{"compound": "S6 Se2 Ti1 W3", "space_group": "No. 44", "method": "rev-vdW-DF2", "calculated electronic band gap [eV]": 0.00}
{"compound": "Bi1 Lu1 O3", "space_group": "No. 156", "method": "DFT-HSE06", "calculated electronic band gap [eV]": 3.00}